Calculated properties

harmonic transition-state theory on RPBE//rev-vdW-DF2 predicts that loss of one Br atom from adsorbed SiBr<sub>3</sub>I to the surface, forming SiBr<sub>2</sub>I* and Br*, on Si-terminated TaSi<sub>2</sub>(10-12) (remark: the reactant is unbound in this method, so this means little) has a lg(k<sub>fwd</sub>/s⁻¹) at 200 °C of 7.0, a lg(k<sub>fwd</sub>/s⁻¹) at 300 °C of 8.0 and a lg(k<sub>fwd</sub>/s⁻¹) at 400 °C of 8.7.
harmonic transition-state theory on optB88-vdW//rev-vdW-DF2 predicts that the reaction Ni(dmap)* + H* → Ni* + Hdmap* on Ni(111) (Hdmap: 1-dimethylamino-2-propanol, dmap: 1-dimethylamino-2-propoxide) (remark: the same calculation in rev-vdW-DF2 missed its lab check on barriers) has a log₁₀(k<sub>1</sub>/s⁻¹), forward step, per site with θ = 1 for each adsorbed reactant, T = 200 °C of -4.7, a log₁₀(k<sub>1</sub>/s⁻¹), forward step, per site with θ = 1 for each adsorbed reactant, T = 300 °C of -1.6, a log₁₀(k<sub>1</sub>/s⁻¹), forward step, per site with θ = 1 for each adsorbed reactant, T = 400 °C of 0.5 and a common logarithm of the rate constant of the back reaction in s⁻¹ per site, at 300 °C and unit coverages of 8.3.
harmonic transition-state theory on RPBE//rev-vdW-DF2 gives *CH<sub>3</sub>C(CH<sub>2</sub>)C(CH<sub>3</sub>)CHO → *CH<sub>3</sub>C(CH)C(CH<sub>3</sub>)CHO + *H over Ru(10-15) a lg(k<sub>fwd</sub>/s⁻¹) at 200 °C of 4.4, a lg(k<sub>fwd</sub>/s⁻¹) at 300 °C of 6.0, a lg(k<sub>fwd</sub>/s⁻¹) at 400 °C of 7.1 and a common logarithm of the rate constant of the back reaction in s⁻¹ per site, at 300 °C and unit coverages of 11.4.
harmonic transition-state theory on optB88-vdW//rev-vdW-DF2 predicts that the reaction cyclo[CCH2CH2CHCH(O)CH2CH2CH]* + O* → cyclo[CCCH2CH2CH(O)CHCH2CH2]* + OH* on Ir(211) (remark: the same calculation in rev-vdW-DF2 missed its lab check on barriers) has a log₁₀(k<sub>1</sub>/s⁻¹), forward step, per site with θ = 1 for each adsorbed reactant, T = 200 °C of -3.0, a log₁₀(k<sub>1</sub>/s⁻¹), forward step, per site with θ = 1 for each adsorbed reactant, T = 300 °C of -0.2, a log₁₀(k<sub>1</sub>/s⁻¹), forward step, per site with θ = 1 for each adsorbed reactant, T = 400 °C of 1.8 and a common logarithm of the rate constant of the back reaction in s⁻¹ per site, at 300 °C and unit coverages of -2.2.
harmonic transition-state theory on RPBE//rev-vdW-DF2 gives the surface reaction TaI<sub>5</sub>* + AlI<sub>2</sub>* ⟶ TaI<sub>4</sub>* + AlI<sub>3</sub>* on the Al-terminated Al<sub>3</sub>Ta(110) slab a log₁₀(k<sub>1</sub>/s⁻¹), forward step, per site with θ = 1 for each adsorbed reactant, T = 200 °C of 9.7, a log₁₀(k<sub>1</sub>/s⁻¹), forward step, per site with θ = 1 for each adsorbed reactant, T = 300 °C of 10.2, a log₁₀(k<sub>1</sub>/s⁻¹), forward step, per site with θ = 1 for each adsorbed reactant, T = 400 °C of 10.5 and a common logarithm of the rate constant of the back reaction in s⁻¹ per site, at 300 °C and unit coverages of -2.8.
harmonic transition-state theory on rev-vdW-DF2 gives the reaction Al(C2H5)3* + CuI* → Al(C2H5)3I* + Cu* on Al-terminated θ-CuAl2(001) (remark: this method missed its lab check on barriers; the surface itself rearranges; further bonds break past the saddle) a log₁₀(k<sub>1</sub>/s⁻¹), forward step, per site with θ = 1 for each adsorbed reactant, T = 200 °C of 5.9, a log₁₀(k<sub>1</sub>/s⁻¹), forward step, per site with θ = 1 for each adsorbed reactant, T = 300 °C of 6.9, a log₁₀(k<sub>1</sub>/s⁻¹), forward step, per site with θ = 1 for each adsorbed reactant, T = 400 °C of 7.6 and a common logarithm of the rate constant of the back reaction in s⁻¹ per site, at 300 °C and unit coverages of 10.1.
harmonic transition-state theory on r²SCAN+rVV10//rev-vdW-DF2 gives the reaction CN* → C* + N* on Si-terminated C49-TiSi2(021) (axes a < c < b) (remark: the same calculation in rev-vdW-DF2 missed its lab check on barriers) a lg(k<sub>fwd</sub>/s⁻¹) at 200 °C of 6.3, a lg(k<sub>fwd</sub>/s⁻¹) at 300 °C of 7.5, a lg(k<sub>fwd</sub>/s⁻¹) at 400 °C of 8.4 and a common logarithm of the rate constant of the back reaction in s⁻¹ per site, at 300 °C and unit coverages of -5.7.
harmonic transition-state theory on rev-vdW-DF2 gives AlI* -> Al* + I* on Al/Rh-terminated RhAl (110) (remark: this method missed its lab check on barriers) a lg(k<sub>fwd</sub>/s⁻¹) at 200 °C of 7.6, a lg(k<sub>fwd</sub>/s⁻¹) at 300 °C of 8.4, a lg(k<sub>fwd</sub>/s⁻¹) at 400 °C of 9.0, a common logarithm of the rate constant of the back reaction in s⁻¹ per site, at 300 °C and unit coverages of 8.4 and a log10 γ at 300 °C, γ = reaction probability per gas-surface collision of 0.0.
harmonic transition-state theory on rev-vdW-DF2 gives *Mo(C<sub>2</sub>H<sub>5</sub>)Cl<sub>3</sub> → *Mo(C<sub>2</sub>H<sub>4</sub>)Cl<sub>3</sub> + *H over Mo(110) (remark: this method missed its lab check on barriers; a bond is so stretched that an adsorbate may be little more than its pieces) a lg(k<sub>fwd</sub>/s⁻¹) at 200 °C of 8.2, a lg(k<sub>fwd</sub>/s⁻¹) at 300 °C of 9.1 and a lg(k<sub>fwd</sub>/s⁻¹) at 400 °C of 9.6.
harmonic transition-state theory on optB88-vdW//rev-vdW-DF2 gives the reaction Al(hfac)(CH3)* → Al(CH3)* + hfac* on Rh(211) (hfac: hexafluoroacetylacetonate) (remark: the same calculation in rev-vdW-DF2 missed its lab check on barriers) a lg(k<sub>fwd</sub>/s⁻¹) at 200 °C of 1.4, a lg(k<sub>fwd</sub>/s⁻¹) at 300 °C of 3.6, a lg(k<sub>fwd</sub>/s⁻¹) at 400 °C of 5.2 and a common logarithm of the rate constant of the back reaction in s⁻¹ per site, at 300 °C and unit coverages of 8.9.
harmonic transition-state theory on optB88-vdW//rev-vdW-DF2 predicts that the transfer of the acetylacetonate ligand from adsorbed Al(CH<sub>3</sub>CH(CH<sub>2</sub>)CH<sub>3</sub>)2(acac) to the Al/Ni-terminated NiAl(110) surface to leave adsorbed Al(CH<sub>3</sub>CH(CH<sub>2</sub>)CH<sub>3</sub>)2 (acac: acetylacetonate) (remark: the same calculation in rev-vdW-DF2 missed its lab check on barriers; only an estimate, as no saddle converged) has a lg(k<sub>fwd</sub>/s⁻¹) at 200 °C of 4.0, a lg(k<sub>fwd</sub>/s⁻¹) at 300 °C of 5.9, a lg(k<sub>fwd</sub>/s⁻¹) at 400 °C of 7.3, a common logarithm of the rate constant of the back reaction in s⁻¹ per site, at 300 °C and unit coverages of 4.7 and a log10 γ at 300 °C, γ = reaction probability per gas-surface collision of -4.0.
harmonic transition-state theory on optB88-vdW//rev-vdW-DF2 gives the reaction MoO(NH)Cl2* → MoOCl2* + NH* on Mo/N-terminated β-Mo2N(001) (remark: the same calculation in rev-vdW-DF2 missed its lab check on barriers) a lg(k<sub>fwd</sub>/s⁻¹) at 200 °C of -1.4, a lg(k<sub>fwd</sub>/s⁻¹) at 300 °C of 1.1, a lg(k<sub>fwd</sub>/s⁻¹) at 400 °C of 2.9 and a common logarithm of the rate constant of the back reaction in s⁻¹ per site, at 300 °C and unit coverages of 4.1.
harmonic transition-state theory on optB88-vdW//rev-vdW-DF2 gives the COOH* → CO* + OH* step on the Al-terminated (110) facet of γ-TiAl (remark: the same calculation in rev-vdW-DF2 missed its lab check on barriers) a lg(k<sub>fwd</sub>/s⁻¹) at 200 °C of 13.0, a lg(k<sub>fwd</sub>/s⁻¹) at 300 °C of 13.0, a lg(k<sub>fwd</sub>/s⁻¹) at 400 °C of 13.0 and a common logarithm of the rate constant of the back reaction in s⁻¹ per site, at 300 °C and unit coverages of -0.4.
harmonic transition-state theory on r²SCAN+rVV10//rev-vdW-DF2 predicts that I loss from SiClI<sub>2</sub>* to give SiClI* and I* on the Si-terminated (10-11) facet of hexagonal-phase MoSi<sub>2</sub> (remark: the same calculation in rev-vdW-DF2 missed its lab check on barriers; the surface itself rearranges) has a lg(k<sub>fwd</sub>/s⁻¹) at 200 °C of 11.6, a lg(k<sub>fwd</sub>/s⁻¹) at 300 °C of 11.8, a lg(k<sub>fwd</sub>/s⁻¹) at 400 °C of 12.0 and a common logarithm of the rate constant of the back reaction in s⁻¹ per site, at 300 °C and unit coverages of 3.1.
harmonic transition-state theory on r²SCAN+rVV10//rev-vdW-DF2 gives the step in which adsorbed Ti(NH<sub>2</sub>)F<sub>4</sub> and adsorbed H react to give adsorbed Ti(NH<sub>2</sub>)F<sub>3</sub> and adsorbed HF on N/Ti-terminated TiN(100) (remark: the same calculation in rev-vdW-DF2 missed its lab check on barriers; a reactant or product has no intact minimum) a log₁₀(k<sub>1</sub>/s⁻¹), forward step, per site with θ = 1 for each adsorbed reactant, T = 200 °C of -8.6, a log₁₀(k<sub>1</sub>/s⁻¹), forward step, per site with θ = 1 for each adsorbed reactant, T = 300 °C of -4.7 and a log₁₀(k<sub>1</sub>/s⁻¹), forward step, per site with θ = 1 for each adsorbed reactant, T = 400 °C of -2.0.
harmonic transition-state theory on rev-vdW-DF2 gives the reaction CH3N* → CH3* + N* on Si-terminated ZrSi2(021) (axes c < a < b) (remark: this method missed its lab check on barriers) a lg(k<sub>fwd</sub>/s⁻¹) at 200 °C of -7.9, a lg(k<sub>fwd</sub>/s⁻¹) at 300 °C of -4.2, a lg(k<sub>fwd</sub>/s⁻¹) at 400 °C of -1.5 and a common logarithm of the rate constant of the back reaction in s⁻¹ per site, at 300 °C and unit coverages of -10.3.